Relaxed structures from a DFT study of these cases, among others:
- a bilayer of GaSe-type GaInS2 (S-Ga-In-S from the bottom) on SnS2 in AbC AccA stacking; sites lettered from the bottom, anions in capitals, strained to a common lattice
- a bilayer of GaSe-type GaInS2 (S-Ga-In-S from the bottom) on SnS2 in AbC BaaB stacking; sites lettered from the bottom, anions in capitals, strained to a common lattice
- a bilayer of GaSe-type GaInS2 (S-Ga-In-S from the bottom) on SnS2 midway between AbC AccA and AbC BaaB stacking; sites lettered from the bottom, anions in capitals, strained to a common lattice
- a bilayer of GaSe-type GaInS2 (S-Ga-In-S from the bottom) on SnS2 in AbC CbbC stacking; sites lettered from the bottom, anions in capitals, strained to a common lattice
- a bilayer of GaSe-type GaInS2 (S-Ga-In-S from the bottom) on SnS2 sliding from AbC AccA to AbC BaaB stacking; sites lettered from the bottom, anions in capitals, strained to a common lattice
- a bilayer of GaSe-type GaInS2 (S-Ga-In-S from the bottom) on SnS2 with its upper layer shifted 1/6 of the cell's long diagonal from AbC CbbC stacking; sites lettered from the bottom, anions in capitals, strained to a common lattice
- a bilayer of GaSe-type GaInS2 (S-Ga-In-S from the bottom) on SnS2 with its upper layer shifted 5/12 of the cell's long diagonal from AbC CbbC stacking; sites lettered from the bottom, anions in capitals, strained to a common lattice
- a bilayer of GaSe-type GaInS2 (S-Ga-In-S from the bottom) on SnS2 with its upper layer shifted 7/12 of the cell's long diagonal from AbC CbbC stacking; sites lettered from the bottom, anions in capitals, strained to a common lattice

They can include metastable forms, forms that only their symmetry keeps from distorting, and reference structures, such as a clean host or a free molecule. Many lattices were held, and may come from another functional.

A free-standing sheet (1 Ga, 1 In, 4 S and 1 Sn atoms), relaxed in r2SCAN+rVV10:
7
Lattice="3.1888 -1.8411 0 3.1888 1.8411 0 0 0 26" pbc="T T F"
S 0 0 7.164
Sn 2.126 0 8.622
S 4.252 0 10.082
S 4.252 0 13.87
Ga 2.126 0 14.904
In 2.126 0 17.522
S 4.252 0 18.802

A free-standing sheet (1 Ga, 1 In, 4 S and 1 Sn atoms), relaxed in r2SCAN+rVV10 with the layers' lateral shift held:
7
Lattice="3.1888 -1.8411 0 3.1888 1.8411 0 0 0 26" pbc="T T F"
S 0.006 0 7.321
Sn 2.129 0 8.779
S 4.243 0 10.239
S 5.334 0 13.733
Ga 3.205 0 14.766
In 3.171 0 17.384
S 5.296 0 18.664

A free-standing sheet (1 Ga, 1 In, 4 S and 1 Sn atoms), relaxed in r2SCAN+rVV10:
7
Lattice="3.1888 -1.8411 0 3.1888 1.8411 0 0 0 26" pbc="T T F"
S 0 0 7.505
Sn 2.126 0 8.963
S 4.252 0 10.421
S 0 0 13.528
Ga 4.252 0 14.56
In 4.252 0 17.178
S 0 0 18.459

A free-standing sheet (1 Ga, 1 In, 4 S and 1 Sn atoms), relaxed in r2SCAN+rVV10 with the layers' lateral shift held:
7
Lattice="3.1888 -1.8411 0 3.1888 1.8411 0 0 0 26" pbc="T T F"
S 6.374 0 7.478
Sn 2.123 0 8.936
S 4.258 0 10.395
S 0.523 0 13.566
Ga 4.775 0 14.599
In 4.791 0 17.217
S 0.54 0 18.497

A free-standing sheet (1 Ga, 1 In, 4 S and 1 Sn atoms), relaxed in r2SCAN+rVV10 with the layers' lateral shift held:
7
Lattice="3.1888 -1.8411 0 3.1888 1.8411 0 0 0 26" pbc="T T F"
S 6.375 0 7.45
Sn 2.124 0 8.908
S 4.257 0 10.366
S 1.061 0 13.593
Ga 5.311 0 14.626
In 5.318 0 17.244
S 1.066 0 18.524

A free-standing sheet (1 Ga, 1 In, 4 S and 1 Sn atoms), relaxed in r2SCAN+rVV10 with the layers' lateral shift held:
7
Lattice="3.1888 -1.8411 0 3.1888 1.8411 0 0 0 26" pbc="T T F"
S 0 0 7.477
Sn 2.126 0 8.935
S 4.252 0 10.393
S 1.601 0 13.567
Ga 5.85 0 14.6
In 5.841 0 17.218
S 1.589 0 18.498

A free-standing sheet (1 Ga, 1 In, 4 S and 1 Sn atoms), relaxed in r2SCAN+rVV10:
7
Lattice="3.1888 -1.8411 0 3.1888 1.8411 0 0 0 26" pbc="T T F"
S 0 0 7.509
Sn 2.126 0 8.966
S 4.252 0 10.424
S 2.126 0 13.526
Ga 0 0 14.558
In 0 0 17.176
S 2.126 0 18.456

A free-standing sheet (1 Ga, 1 In, 4 S and 1 Sn atoms), relaxed in r2SCAN+rVV10 with the layers' lateral shift held:
7
Lattice="3.1888 -1.8411 0 3.1888 1.8411 0 0 0 26" pbc="T T F"
S 6.374 0 7.314
Sn 2.123 0 8.772
S 4.258 0 10.231
S 3.174 0 13.738
Ga 1.052 0 14.772
In 1.076 0 17.39
S 3.202 0 18.67

A free-standing sheet (1 Ga, 1 In, 4 S and 1 Sn atoms), relaxed in rev-vdW-DF2:
7
Lattice="3.2083 -1.8523 0 3.2083 1.8523 0 0 0 26" pbc="T T F"
S 0 0 7.168
Sn 2.139 0 8.645
S 4.278 0 10.125
S 4.278 0 13.829
Ga 2.139 0 14.882
In 2.139 0 17.514
S 4.278 0 18.81

A free-standing sheet (1 Ga, 1 In, 4 S and 1 Sn atoms), relaxed in rev-vdW-DF2 with the layers' lateral shift held:
7
Lattice="3.2083 -1.8523 0 3.2083 1.8523 0 0 0 26" pbc="T T F"
S 0.007 0 7.319
Sn 2.143 0 8.796
S 4.267 0 10.276
S 5.365 0 13.695
Ga 3.223 0 14.748
In 3.192 0 17.38
S 5.331 0 18.676

A free-standing sheet (1 Ga, 1 In, 4 S and 1 Sn atoms), relaxed in rev-vdW-DF2:
7
Lattice="3.2083 -1.8523 0 3.2083 1.8523 0 0 0 26" pbc="T T F"
S 0 0 7.506
Sn 2.139 0 8.983
S 4.278 0 10.46
S 0 0 13.486
Ga 4.278 0 14.54
In 4.278 0 17.173
S 0 0 18.469

A free-standing sheet (1 Ga, 1 In, 4 S and 1 Sn atoms), relaxed in rev-vdW-DF2 with the layers' lateral shift held:
7
Lattice="3.2083 -1.8523 0 3.2083 1.8523 0 0 0 26" pbc="T T F"
S 6.411 0 7.482
Sn 2.136 0 8.959
S 4.287 0 10.437
S 0.525 0 13.523
Ga 4.804 0 14.576
In 4.822 0 17.209
S 0.544 0 18.505

A free-standing sheet (1 Ga, 1 In, 4 S and 1 Sn atoms), relaxed in rev-vdW-DF2 with the layers' lateral shift held:
7
Lattice="3.2083 -1.8523 0 3.2083 1.8523 0 0 0 26" pbc="T T F"
S 6.412 0 7.452
Sn 2.137 0 8.928
S 4.284 0 10.407
S 1.068 0 13.552
Ga 5.343 0 14.605
In 5.35 0 17.237
S 1.072 0 18.533

A free-standing sheet (1 Ga, 1 In, 4 S and 1 Sn atoms), relaxed in rev-vdW-DF2 with the layers' lateral shift held:
7
Lattice="3.2083 -1.8523 0 3.2083 1.8523 0 0 0 26" pbc="T T F"
S 0 0 7.482
Sn 2.139 0 8.958
S 4.278 0 10.437
S 1.611 0 13.523
Ga 5.885 0 14.576
In 5.877 0 17.209
S 1.599 0 18.505

A free-standing sheet (1 Ga, 1 In, 4 S and 1 Sn atoms), relaxed in rev-vdW-DF2:
7
Lattice="3.2083 -1.8523 0 3.2083 1.8523 0 0 0 26" pbc="T T F"
S 0 0 7.515
Sn 2.139 0 8.991
S 4.278 0 10.469
S 2.139 0 13.481
Ga 0 0 14.533
In 0 0 17.166
S 2.139 0 18.462

A free-standing sheet (1 Ga, 1 In, 4 S and 1 Sn atoms), relaxed in rev-vdW-DF2 with the layers' lateral shift held:
7
Lattice="3.2083 -1.8523 0 3.2083 1.8523 0 0 0 26" pbc="T T F"
S 6.412 0 7.315
Sn 2.136 0 8.792
S 4.284 0 10.271
S 3.191 0 13.699
Ga 1.057 0 14.752
In 1.084 0 17.384
S 3.223 0 18.68

A free-standing sheet (1 Ga, 1 In, 4 S and 1 Sn atoms), relaxed in optB86b-vdW:
7
Lattice="3.201 -1.8481 0 3.201 1.8481 0 0 0 26" pbc="T T F"
S 0 0 7.171
Sn 2.134 0 8.649
S 4.268 0 10.13
S 4.268 0 13.826
Ga 2.134 0 14.882
In 2.134 0 17.509
S 4.268 0 18.809

A free-standing sheet (1 Ga, 1 In, 4 S and 1 Sn atoms), relaxed in optB86b-vdW with the layers' lateral shift held:
7
Lattice="3.201 -1.8481 0 3.201 1.8481 0 0 0 26" pbc="T T F"
S 0.007 0 7.32
Sn 2.138 0 8.798
S 4.257 0 10.279
S 5.354 0 13.694
Ga 3.216 0 14.749
In 3.184 0 17.376
S 5.318 0 18.676

A free-standing sheet (1 Ga, 1 In, 4 S and 1 Sn atoms), relaxed in optB86b-vdW:
7
Lattice="3.201 -1.8481 0 3.201 1.8481 0 0 0 26" pbc="T T F"
S 0 0 7.503
Sn 2.134 0 8.981
S 4.268 0 10.459
S 0 0 13.489
Ga 4.268 0 14.544
In 4.268 0 17.172
S 0 0 18.472

A free-standing sheet (1 Ga, 1 In, 4 S and 1 Sn atoms), relaxed in optB86b-vdW with the layers' lateral shift held:
7
Lattice="3.201 -1.8481 0 3.201 1.8481 0 0 0 26" pbc="T T F"
S 6.397 0 7.478
Sn 2.131 0 8.956
S 4.277 0 10.435
S 0.524 0 13.525
Ga 4.792 0 14.581
In 4.811 0 17.209
S 0.543 0 18.509

A free-standing sheet (1 Ga, 1 In, 4 S and 1 Sn atoms), relaxed in optB86b-vdW with the layers' lateral shift held:
7
Lattice="3.201 -1.8481 0 3.201 1.8481 0 0 0 26" pbc="T T F"
S 6.398 0 7.448
Sn 2.132 0 8.926
S 4.274 0 10.406
S 1.065 0 13.554
Ga 5.331 0 14.609
In 5.338 0 17.236
S 1.07 0 18.536

A free-standing sheet (1 Ga, 1 In, 4 S and 1 Sn atoms), relaxed in optB86b-vdW with the layers' lateral shift held:
7
Lattice="3.201 -1.8481 0 3.201 1.8481 0 0 0 26" pbc="T T F"
S 0 0 7.477
Sn 2.134 0 8.954
S 4.268 0 10.434
S 1.608 0 13.527
Ga 5.872 0 14.581
In 5.863 0 17.209
S 1.595 0 18.51

A free-standing sheet (1 Ga, 1 In, 4 S and 1 Sn atoms), relaxed in optB86b-vdW:
7
Lattice="3.201 -1.8481 0 3.201 1.8481 0 0 0 26" pbc="T T F"
S 0 0 7.508
Sn 2.134 0 8.985
S 4.268 0 10.465
S 2.134 0 13.485
Ga 0 0 14.54
In 0 0 17.168
S 2.134 0 18.468

A free-standing sheet (1 Ga, 1 In, 4 S and 1 Sn atoms), relaxed in optB86b-vdW with the layers' lateral shift held:
7
Lattice="3.201 -1.8481 0 3.201 1.8481 0 0 0 26" pbc="T T F"
S 6.398 0 7.315
Sn 2.132 0 8.793
S 4.275 0 10.274
S 3.183 0 13.698
Ga 1.054 0 14.753
In 1.082 0 17.38
S 3.217 0 18.68

A free-standing sheet (1 Ga, 1 In, 4 S and 1 Sn atoms), relaxed in LDA:
7
Lattice="3.1522 -1.8199 0 3.1522 1.8199 0 0 0 26" pbc="T T F"
S 0 0 7.25
Sn 2.101 0 8.714
S 4.203 0 10.18
S 4.203 0 13.834
Ga 2.101 0 14.872
In 2.101 0 17.452
S 4.203 0 18.735

A free-standing sheet (1 Ga, 1 In, 4 S and 1 Sn atoms), relaxed in LDA with the layers' lateral shift held:
7
Lattice="3.1522 -1.8199 0 3.1522 1.8199 0 0 0 26" pbc="T T F"
S 0.006 0 7.41
Sn 2.105 0 8.873
S 4.194 0 10.34
S 5.268 0 13.694
Ga 3.164 0 14.732
In 3.139 0 17.312
S 5.24 0 18.595

A free-standing sheet (1 Ga, 1 In, 4 S and 1 Sn atoms), relaxed in LDA:
7
Lattice="3.1522 -1.8199 0 3.1522 1.8199 0 0 0 26" pbc="T T F"
S 0 0 7.635
Sn 2.101 0 9.098
S 4.203 0 10.564
S 0 0 13.458
Ga 4.203 0 14.497
In 4.203 0 17.079
S 0 0 18.362

A free-standing sheet (1 Ga, 1 In, 4 S and 1 Sn atoms), relaxed in LDA with the layers' lateral shift held:
7
Lattice="3.1522 -1.8199 0 3.1522 1.8199 0 0 0 26" pbc="T T F"
S 6.299 0 7.606
Sn 2.098 0 9.068
S 4.212 0 10.534
S 0.516 0 13.499
Ga 4.719 0 14.537
In 4.738 0 17.118
S 0.535 0 18.401

A free-standing sheet (1 Ga, 1 In, 4 S and 1 Sn atoms), relaxed in LDA with the layers' lateral shift held:
7
Lattice="3.1522 -1.8199 0 3.1522 1.8199 0 0 0 26" pbc="T T F"
S 6.3 0 7.57
Sn 2.099 0 9.032
S 4.21 0 10.499
S 1.047 0 13.531
Ga 5.248 0 14.569
In 5.258 0 17.151
S 1.055 0 18.434

A free-standing sheet (1 Ga, 1 In, 4 S and 1 Sn atoms), relaxed in LDA with the layers' lateral shift held:
7
Lattice="3.1522 -1.8199 0 3.1522 1.8199 0 0 0 26" pbc="T T F"
S 6.303 0 7.606
Sn 2.101 0 9.068
S 4.205 0 10.534
S 1.582 0 13.499
Ga 5.782 0 14.537
In 5.775 0 17.118
S 1.572 0 18.401

A free-standing sheet (1 Ga, 1 In, 4 S and 1 Sn atoms), relaxed in LDA:
7
Lattice="3.1522 -1.8199 0 3.1522 1.8199 0 0 0 26" pbc="T T F"
S 0 0 7.649
Sn 2.101 0 9.11
S 4.203 0 10.576
S 2.101 0 13.45
Ga 0 0 14.488
In 0 0 17.068
S 2.101 0 18.351

A free-standing sheet (1 Ga, 1 In, 4 S and 1 Sn atoms), relaxed in LDA with the layers' lateral shift held:
7
Lattice="3.1522 -1.8199 0 3.1522 1.8199 0 0 0 26" pbc="T T F"
S 6.302 0 7.404
Sn 2.099 0 8.867
S 4.208 0 10.333
S 3.141 0 13.699
Ga 1.043 0 14.737
In 1.06 0 17.317
S 3.162 0 18.6

A free-standing sheet (1 Ga, 1 In, 4 S and 1 Sn atoms), relaxed in r2SCAN+rVV10 with the layers' lateral shift held:
7
Lattice="3.1888 -1.8411 0 3.1888 1.8411 0 0 0 26" pbc="T T F"
S 3.187 1.836 7.397
Sn 2.125 -0.003 8.855
S 4.255 0.009 10.314
S 1.06 0.442 13.655
Ga 5.31 0.447 14.689
In 5.318 0.476 17.306
S 1.066 0.476 18.587
